First-principles data

DFT-PBEsol gives tetragonal CdZnGe2As4 (space group I-4) an E_f of -0.08 eV/atom.
DFT-PBEsol predicts that rhombohedral Pd6Al (space group R-3) has an E_f of -0.39 eV/atom.
r2SCAN+SOC predicts that monoclinic Ag4CdGe2S7 (space group Cc) (remark: doubtful: it includes the strain energy of another functional's geometry) has an E_f of -0.40 eV/atom.
TM predicts that tetragonal Ti5PtZn2 (space group I4/mmm) (remark: doubtful: it includes the strain energy of another functional's geometry) has an E_f of -0.32 eV/atom.
DFT-PBEsol gives Ti3In (space group Pmmn) an E_f of -0.17 eV/atom.
DFT (r2SCAN) predicts that orthorhombic La2Pt2SiGe3 (space group Amm2) has an E_f of -1.02 eV/atom.
rev-vdW-DF2 predicts that monoclinic ScSb3Se4Te2 (space group Pm) has an E_f of -0.58 eV/atom.
optB88-vdW gives rhombohedral Sr3Au2Al7 (space group R-3m) (remark: doubtful: it includes the strain energy of another functional's geometry) an E_f of -0.48 eV/atom.
PET-MAD-S 1.6 (machine-learned potential) gives hexagonal TiPdGe (space group P-62m) an E_f of -0.71 eV/atom.
DFT (r2SCAN) gives tetragonal HfTiAuCu (space group P4mm) an E_f of -0.34 eV/atom.
DFT-PBEsol predicts that tetragonal PbSn4STe4 (space group I4/mmm) has an E_f of -0.32 eV/atom.
DFT-PBEsol gives orthorhombic Mn2Co3CuNi2 (space group Fmmm) an E_f of 0.06 eV/atom.
DFT (r2SCAN) gives trigonal Hf2CN4 (space group P-3m1) an E_f of -1.31 eV/atom.
r2SCAN+rVV10 gives trigonal Pt2PdSe6 (space group P-31m) (remark: doubtful: it includes the strain energy of another functional's geometry) an E_f of -0.41 eV/atom.
optB88-vdW predicts that PdAuAl4 (space group P4/mmm) (remark: doubtful: it includes the strain energy of another functional's geometry) has an E_f of -0.59 eV/atom.
TM predicts that LaNb2O6 (space group C2/m) (remark: doubtful: it includes the strain energy of another functional's geometry) has an E_f of -2.97 eV/atom.